Computed values

BaSnO3 perovskite, coherently strained (111) film, biaxial ε_∥ = 0%, R-3c symmetry, referred to pseudocubic axes with c ≥ b ≥ a / DFT-PBEsol (remark: the same calculation in PBEsol on the r2SCAN+rVV10 structure missed its lab check; its symmetry isn't settled; the gap is narrow, which makes responses unsure) / optical dielectric constant ε_opt (E ∥ a): 4.99 / optical dielectric constant along the b axis: 4.99 / c-axis electronic dielectric constant: 5.00
an isolated pair of neutral As and Nb atoms, lowest electronic state found, head-on collision, by centre-of-mass energy / scalar-relativistic LDA (remark: not checked against measurements) / closest-approach distance at 1 eV: 1.737 Å / closest-approach distance at 3 eV: 1.685 Å / closest-approach distance at 10 eV: 1.559 Å / closest-approach distance at 30 eV: 1.364 Å / closest-approach distance at 100 eV: 1.101 Å / closest-approach distance at 300 eV: 0.852 Å
gas-phase reaction Ru(EtCp)(dmpd) → Ru(EtCp) + dmpd, dmpd: 2,4-dimethylpentadienyl / PBE0-D3(BJ) (remark: not checked against measurements) / enthalpy of reaction at 298 K: 499.1 kJ mol⁻¹ / entropy change on reaction at a temperature of 298 K and a pressure of 1 bar: 234 J/(mol K)
WO2Cl2* + B* -> WO2Cl* + BCl* on W (110) / harmonic transition-state theory on r²SCAN+rVV10//rev-vdW-DF2 (remark: the same calculation in rev-vdW-DF2 missed its lab check on barriers) / log10(k_rev/s⁻¹) at 300 °C, per site at unit coverages: 6.2
gaseous RhO(OH)2, name: dihydroxooxorhodium / ωB97M-V//ωB97X-D3(BJ) (remark: not checked against measurements; a ground state's spin is unsure) / adiabatic ionization energy: 10.15 eV / adiabatic electron affinity E_ea: 2.21 eV / vertical electron detachment energy of the anion: 2.45 eV
gaseous AlCpH, name: (cyclopentadienyl)hydridoaluminium / ωB97M-V//ωB97X-D3(BJ) / ΔE for cation relaxation from the neutral equilibrium structure: -1.20 eV / E(anion, rearranged minimum) − E(anion, neutral geometry): -0.84 eV
saddle point for the gas-phase WOCl4 + SiH2Cl2 → WO(SiHCl2)Cl3 + HCl silylation reaction, singlet PES / ωB97X-V / breaking W–Cl bond length: 2.66 Å / Mayer bond order of the breaking W–Cl bond: 0.51 / breaking H–Si bond length: 1.83 Å / Mayer bond order of the breaking H–Si bond: 0.31 / forming W–Si bond length: 2.87 Å / Mayer bond order of the incipient W···Si bond: 0.49
TiN(001)/a-Al2O3/TiN(001) stack, Al atom (bonded to 4 O at 1.81 to 1.99 Å and 1 N at 1.93 Å; 2.0 Å into the amorphous Al2O3 from the electrode's outer plane) in a stack / LAK ΔSCF on r²SCAN geometries (remark: atoms' shifts narrowly missed their lab check; one small model of the interface; the stack has a lower, rebuilt form; the shift's zero is unsure by a few tenths of an eV; the frozen core made Al's shifts 12% off in test molecules) / ΔBE(Al 2p) vs. the mean in amorphous Al2O3 at 3–5.5 Å from the metal: -0.74 eV
CNH* dissociation into NH* and C* on the Al-terminated Al3Ti(110) surface / harmonic transition-state theory on r²SCAN+rVV10//rev-vdW-DF2 (remark: the same calculation in rev-vdW-DF2 missed its lab check on barriers) / lg(k_fwd/s⁻¹) at 200 °C: 7.4 / lg(k_fwd/s⁻¹) at 300 °C: 8.4 / lg(k_fwd/s⁻¹) at 400 °C: 9.1 / log10(k_rev/s⁻¹) at 300 °C, per site at unit coverages: -0.1
amorphous AlF3, reaction Al* + 3 F* + 3 C2H6(g) → Al vacancy + Al(C2H5)3(g) + 3 HF(g) at a top Al atom (originally bonded to 5 F), 1.39 nm² cell / rev-vdW-DF2//r²SCAN+rVV10 (remark: r2SCAN+rVV10 missed its lab check on which materials etch; one site of one small amorphous model) / ΔE_overall per atom removed: 9.68 eV
gas-phase DEA channel ZnCl2(C2H4) + e⁻ → ZnCl2⁻ + C2H4 / PBE0-D3(BJ)//ωB97X-D3(BJ) (remark: not checked against measurements) / thermochemical threshold at 0 K: -0.79 eV
Mo(110) with one threefold-site O atom per two top-layer Mo atoms (2×1 periodicity), C atom (bonded to H, N and 2 C; one of 2 alike) of intact adsorbed SiH3(NiPr2), adsorption density 0.89 nm⁻² / r²SCAN on r²SCAN+rVV10 geometries (remark: at best metastable, as a reacted form is lower; the hole is probably overscreened in this small cell) / Bader charge on C in the core-hole state, including the charge of the hole: -0.72 e / adsorbate's uptake of Bader electrons in response to core ionisation (overstates the charge transfer): 0.29
a-InGaZnO (In:Ga:Zn = 2:1:1), In atom (bonded to 5 O at 2.03 to 2.38 Å), melt-quench model no. 1, without defects / HSE06 on r²SCAN geometries (remark: such values missed their lab check, which had only other elements; a learned potential made the glass) / ¹¹⁵In NQCC (C_Q): -247 MHz
near-interfacial V_O in an amorphous HfO2/InGaZn4O7 bilayer, both layers amorphous, 6.7 Å into the amorphous InGaZn4O7 from interface 1, total charge 0, reaction: the O vacancy + H2 → 2 H on its cations / r²SCAN+rVV10 + transition-state theory with a kT/h prefactor (remark: one path at one site in one model; not checked against measurements) / common logarithm of the forward rate coefficient in s⁻¹, with zero-point correction, at 125 °C: -4.6 / common logarithm of the forward rate coefficient in s⁻¹, with zero-point correction, at 400 °C: 2.8 / log10 of the ZPE-corrected reverse rate constant in s⁻¹ at 125 °C: 5.2 / log10 of the ZPE-corrected reverse rate constant in s⁻¹ at 400 °C: 8.6
2×1-reconstructed Si0.5Ge0.5(100) surface, one H per dimer atom, after 6.5 H per square nanometre are replaced by Br, removal of one surface atom as SiBr4(g), 1.23 nm² surface cell / rev-vdW-DF2//r²SCAN+rVV10 (remark: not checked against measurements; an upper bound; one random arrangement of the alloy) / E_rem, lowest value among the sites found, any ligands sourced from the surface: 3.31 eV
c-Ge (Fd-3m) containing 1.4×10²¹ Tl atoms per cm³ on lattice sites (3.12 at.%), periodically repeated neutral dopants, lattice constants fixed at the undoped r2SCAN values, no SOC, L-point conduction band edge / HSE06 on r²SCAN geometries (remark: not checked against measurements) / number of free holes contributed by each dopant atom: 1